r2SCAN with HSE06 band edges gives Mn on Si's site in ZrSiO4 (space group I41/amd) (remark: less sure for a partly filled d or f shell; a lower state may be missing; a charge may not be stable; the carriers may be the host's own; the host's gap may be too narrow; this method missed its lab check) a transition level above valence band (+3/+2) of 0.09 eV and a transition level below conduction band (+3/+2) of 6.36 eV.
HSE06 gives As on Si's site next to C on O's site in α-quartz SiO2 (space group P3221) (net spin 1 μB at charge +2 and 0 μB at charge +1) (remark: it has rearranged away from the named sites; the same atoms are lower as another defect) a transition level above valence band (+2/+1) of 1.01 eV and a transition level below conduction band (+2/+1) of 6.82 eV.
DD-RSH-CAM predicts that Ni_{Sn} in O4 Sn1 Zn2 (space group #91) (remark: less sure for a partly filled d or f shell; the carriers may be the host's own; a charge may not be stable; the host's gap may be too wide; this method missed its lab check) has a transition level above valence band (+2/+1) of 1.46 eV and a transition level below conduction band (+2/+1) of 3.32 eV.
HSE06 gives Mo_{Ta} in Aurivillius-phase SrBi2Ta2O9 (space group #36) (remark: less sure for a partly filled d or f shell; the host's gap is unsure) a transition level above valence band (+1/0) of 2.45 eV, a transition level below conduction band (+1/0) of 1.31 eV, a transition level above valence band (0/-1) of 3.41 eV and a transition level below conduction band (0/-1) of 0.35 eV.
HSE06 predicts that Rh_{Al} in ordered In0.5Al0.5P (space group #115) (remark: less sure for a partly filled d or f shell; a lower state may be missing) has a transition level above valence band (+1/0) of 0.44 eV, a transition level below conduction band (+1/0) of 1.83 eV, a transition level above valence band (0/-1) of 1.08 eV and a transition level below conduction band (0/-1) of 1.18 eV.
r2SCAN+rVV10 on r2SCAN geometries predicts that a single interstitial Rh atom in a-Zr2Al2O7 (mean over the most stable site of each cell) (remark: not checked against measurements; a learned potential made the glass) has a transition level above valence band (+3/+2) of 1.34 eV, a transition level above valence band (+2/+1) of 1.74 eV and a transition level above valence band (+1/-1) of 2.90 eV.
r2SCAN+rVV10+SOC predicts that Ti on W's site in free-standing monolayer WS2 (2H) under 2% biaxial tension (remark: such values missed their lab check) has a transition level above valence band (0/-1) of 0.63 eV, a transition level below conduction band (0/-1) of 0.80 eV, a transition level relative to the vacuum level (0/-1) of -5.16 eV, a transition level above valence band (-1/-2) of 1.66 eV, a transition level below conduction band (-1/-2) of -0.23 eV and a transition level relative to the vacuum level (-1/-2) of -4.13 eV.
HISS predicts that Bi on Si's site next to interstitial C in diamond cubic Si (space group Fd-3m) (net spin 0 μB at charge +1 and 1 μB at charge 0, in a metastable form at charge 0) (remark: this method missed its lab check) has a transition level above valence band (+1/0) of 0.88 eV and a transition level below conduction band (+1/0) of 0.55 eV.
r2SCAN with HSE06 band edges gives W_{i} in rhombohedral BaTiO3 (space group #160) (remark: a lower state may be missing; spin-orbit coupling matters here, and is left out; less sure for a partly filled d or f shell; the host's gap is unsure; the guest may have taken a host atom's site) a transition level above valence band (+3/+2) of 3.54 eV and a transition level below conduction band (+3/+2) of 0.42 eV.
r²SCAN predicts that Sn on Ga's site next to interstitial H in wurtzite GaN (space group P63mc) (net spin 0 μB at charge +2 and 1 μB at charge +1, in a metastable form at charge +2) (remark: one charge is never the lowest (negative U); the pair isn't bound at some charges; this method missed its lab check) has a transition level above valence band (+2/+1) of 1.72 eV and a transition level below conduction band (+2/+1) of 0.64 eV.
DD-RSH-CAM predicts that B_{Sc} in ordered Sc0.125Al0.875N (space group #8) (atomically ordered alloy) has a transition level above valence band (+1/0) of 1.56 eV and a transition level below conduction band (+1/0) of 4.45 eV.
HSE06 gives Fe_{Hf} in Hf1 O4 Si1 (space group #141) (N↑ − N↓ equivalent to 6 μB at q = 0 and 5 μB at q = -1) (remark: the spin is unsure) a transition level above valence band (0/-1) of 0.64 eV and a transition level below conduction band (0/-1) of 6.60 eV.
r²SCAN predicts that N_{O}–H_{i} in cubic Sc2O3 (most stable geometry for each charge state) (remark: the pair may not be bound; not checked against measurements) has a transition level above valence band (0/-2) of 3.82 eV, a pressure coefficient of the transition level's height above the valence band (0/-2) of 13 meV/GPa and a pressure coefficient of the transition level's depth below the conduction band (0/-2) of -4 meV/GPa.
HSE06 predicts that Ge_{Te} in ordered Mg0.75Cd0.25Te (space group #215) (atomically ordered alloy) (remark: spin-orbit coupling matters here, and is left out; the host's gap may be too narrow) has a transition level above valence band (+4/+2) of 0.33 eV, a transition level below conduction band (+4/+2) of 2.42 eV, a transition level above valence band (+2/0) of 0.83 eV, a transition level below conduction band (+2/0) of 1.93 eV, a transition level above valence band (0/-1) of 1.47 eV and a transition level below conduction band (0/-1) of 1.29 eV.
r²SCAN gives C_{B} in c-BN (N↑ − N↓ equivalent to 0 μB at q = +1 and 1 μB at q = 0) (remark: one charge is never the lowest (negative U); this method missed its lab check) a transition level above valence band (+1/0) of 4.53 eV and a transition level below conduction band (+1/0) of 0.46 eV.
HSE06 predicts that Si_{Y}–Zr_{Y} in cubic Y2O3 (space group #206) (most stable geometry for each charge state) (remark: the pair may not be bound; its two charges lie on unlike sites or axes; not checked against measurements) has a transition level above valence band (+2/0) of 4.36 eV, a pressure coefficient of the transition level's height above the valence band (+2/0) of 29 meV/GPa and a pressure coefficient of the transition level's depth below the conduction band (+2/0) of 0 meV/GPa.
DD-RSH-CAM gives Ni_{i} in zincblende ZnS (space group #216) (remark: a lower state may be missing; less sure for a partly filled d or f shell; this method missed its lab check) a transition level above valence band (+2/+1) of 1.71 eV and a transition level below conduction band (+2/+1) of 2.38 eV.
DD-RSH-CAM gives Mg_{Y} in YAG (Y3Al5O12) (remark: the carriers may be the host's own; a charge may not be stable; the host's gap may be too wide; this method missed its lab check) a transition level above valence band (+2/+1) of 1.34 eV and a transition level above valence band (+1/0) of 2.05 eV.
HSE06 predicts that Ge_{Al}–Zr_{Al} in alpha-Al2O3 (most stable geometry for each charge state) (remark: not checked against measurements) has a transition level above valence band (0/-1) of 6.74 eV, a pressure coefficient of the transition level's height above the valence band (0/-1) of 24 meV/GPa and a pressure coefficient of the transition level's depth below the conduction band (0/-1) of 27 meV/GPa.
r²SCAN gives Na_{C} in cubic diamond (C) (N↑ − N↓ equivalent to 1 μB at q = -2 and 0 μB at q = -3) (remark: an unsure charge correction; this method missed its lab check) a transition level above valence band (-2/-3) of 4.30 eV and a transition level below conduction band (-2/-3) of 0.06 eV.
dielectric-dependent range-separated hybrid r2SCAN predicts that an adatom of Cu on free-standing monolayer 1T-PtSe2 (remark: at one charge the adatom has sunk in, nearly as a split interstitial; such values missed their lab check) has a transition level above valence band (0/-1) of 1.84 eV, a transition level below conduction band (0/-1) of 0.64 eV and a transition level relative to the vacuum level (0/-1) of -4.60 eV.
DD-RSH-CAM predicts that Ir_{Ge} in cristobalite-like GeSe2 (space group #122) (remark: spin-orbit coupling matters here, and is left out; less sure for a partly filled d or f shell; the carriers may be the host's own) has a transition level above valence band (-1/-3) of 2.24 eV and a transition level below conduction band (-1/-3) of 0.61 eV.
r²SCAN gives a single interstitial Ir atom in a-MgSiO3 (mean over the most stable site of each cell) (remark: not checked against measurements; a learned potential made the glass) a transition level above valence band (+3/+1) of 1.21 eV, a transition level above valence band (+1/0) of 2.00 eV and a transition level above valence band (0/-1) of 2.74 eV.
HISS predicts that Os_{Ti} in rutile TiO2 (N↑ − N↓ equivalent to 1 μB at q = +3 and 2 μB at q = +2) (remark: depends on the cell's size; this method missed its lab check) has a transition level above valence band (+3/+2) of 1.29 eV and a transition level below conduction band (+3/+2) of 2.87 eV.
HSEsol gives N_{O}–H_{i} in sinoite (Si2N2O) (most stable geometry for each charge state) (remark: one charge would lose its carrier to a band; not checked against measurements) a transition level above valence band (+1/0) of -0.01 eV, a pressure coefficient of the transition level's height above the valence band (+1/0) of 11 meV/GPa and a pressure coefficient of the transition level's depth below the conduction band (+1/0) of 48 meV/GPa.
PBEsol on r2SCAN geometries predicts that an extra Be atom in organosilicate glass (SiCOH) with CH2 as a quarter of its bridges (mean over the most stable site of each cell) (remark: not checked against measurements; the glass is a bond-switching model) has a transition level above valence band (+2/0) of 2.00 eV.
r²SCAN gives Si on Hf's site next to a vacancy of O in monoclinic HfO2 (space group P21/c) (on the O site with 3 Hf neighbours at a mean 2.08 Å, net spin 0 μB at charge 0 and 1 μB at charge -1) (remark: this method missed its lab check) a transition level above valence band (0/-1) of 3.68 eV and a transition level below conduction band (0/-1) of 0.91 eV.
DD-RSH-CAM gives Sn_{P} in ordered In0.25Al0.75P (space group #215) (atomically ordered alloy) (remark: a charge may not be stable; this method missed its lab check) a transition level above valence band (+2/+1) of 0.25 eV and a transition level below conduction band (+2/+1) of 2.29 eV.
r2SCAN+rVV10 on r2SCAN geometries gives a single interstitial Ag atom in a-Al3O3N (mean over the most stable site of each cell) (remark: not checked against measurements; a learned potential made the glass; charge or spin leaves the guest in some cells) a transition level above valence band (+2/+1) of 0.31 eV.
PBEsol on r2SCAN geometries gives an extra Fe atom in organosilicate glass (SiCOH) with one methyl group to each Si (mean over cells' lowest sites) (remark: not checked against measurements; the glass is a bond-switching model) a transition level above valence band (+2/+1) of 1.39 eV, a transition level above valence band (+1/0) of 3.06 eV and a transition level above valence band (0/-1) of 4.51 eV.
r2SCAN with HSE06 band edges + a polaron self-interaction correction gives Ag_{Al} in ordered Ga0.25Al0.75P (space group #215) (atomically ordered alloy) (remark: less sure for a partly filled d or f shell; may be too deep; a charge may not be stable) a transition level above valence band (-1/-2) of 1.37 eV and a transition level below conduction band (-1/-2) of 0.94 eV.
PBEsol on r2SCAN geometries predicts that a single interstitial Ir atom in a-TiSi2O6 (mean over the most stable site of each cell) (remark: not checked against measurements; a learned potential made the glass) has a transition level above valence band (+3/+2) of 0.73 eV, a transition level above valence band (+2/+1) of 0.96 eV, a transition level above valence band (+1/0) of 2.20 eV and a transition level above valence band (0/-1) of 2.64 eV.